Formula	Symmetry	Case	Theory	Remark	Result
Al3BN4	#215	-0.5% biaxial strain in the (110) plane	r2SCAN+D4	-	lowest zone-centre optic mode frequency (negative when imaginary) 351.5 cm^-1; mean high-frequency relative permittivity 4.467; long-wavelength refractive index n∞ averaged over polarisation directions 2.114
SnCuSr	#129	-	HISS+SOC	-	calculated Eg 0.00 eV
ZnBeSeTe	#25	+2.4% uniaxial strain along [001]	r2SCAN	-	distance from Te to its farthest first-shell neighbor 2.606 angstrom; mean strain normal to the load axis -0.766 %
Al3P2As	Imm2	-	rSCAN	-	calculated min. direct gap 1.919 eV
AlInBSb3	#156	-	MS0	-	formation energy per atom 0.22 eV atom⁻¹
ordered Hf0.25Ti0.75	#63	-	PBEsol	-	bulk resistivity at room temperature 57.0 μΩ·cm
TiNi5P	P4/mmm	-	mBEEF	-	cell volume per atom 11.4 Å^3/atom
In2Y2S	#166	+2% biaxial strain in the (0001) plane	PET-MAD-S 1.6 (machine-learned potential)	-	lowest zone-centre optic mode frequency (negative when imaginary) 37.22 cm^-1
Rh3CoS8	#166	-	r2SCAN+rVV10	-	lowest zone-centre optic mode frequency (negative when imaginary) -132.2 cm^-1
Al2CuAg	#67	-	PBEsol	-	bulk resistivity at room temperature 9.7 μΩ·cm
ScBi2O4F	#12	-	rev-vdW-DF2	doubtful: it includes the strain energy of another functional's geometry	formation energy per atom -2.30 eV atom⁻¹
ZnCdSeTe	#160	-	DD-RSH-CAM	-	calculated Eg 1.77 eV
NiZnMg2	#123	-	r2SCAN	-	formation energy per atom -0.07 eV atom⁻¹
AgNiSc2	#225	-	PBEsol	-	K0 105 GPa
Cu4Cd2S3Se3	#156	-	HSE06	-	calculated Eg 0.00 eV
NbSi	#63	-	RPA@r2SCAN	-	formation energy per atom -0.55 eV atom⁻¹